compound & space group & method & result \\
\hline
Pd₆AuIn intermetallic & P6̄m2 & r²SCAN & elastic constant (C11) 217 GPa; elastic constant (C12) 167 GPa; elastic constant (C13) 119 GPa; elastic constant (C33) 266 GPa; elastic constant (C44) 32.3 GPa \\
AgGaSiO4 & I-4 & r²SCAN & energy above hull 48 meV/atom; cohesive energy 5.17 eV/atom; density 4.58 g/cm³ \\